underdense amorphous InGaZnO₄ of density 5.53 g/cm³, O atom (bonded to 1 In, 1 Ga and 2 Zn; 2.55 Å from the defect) at an O vacancy (charge +2; the missing O was bonded to 2 In, 1 Ga and 1 Zn; nearest metals Zn at 2.2 Å, In at 2.5 Å, In at 2.6 Å, Ga at 3.0 Å and Ga at 3.3 Å)
functional: r²SCAN
remark: such values missed their lab check; a learned potential made the glass; includes a lasting rearrangement of the glass
¹⁷O quadrupole coupling constant (C_Q): -3.36 MHz
electric-field-gradient (EFG) asymmetry η: 0.73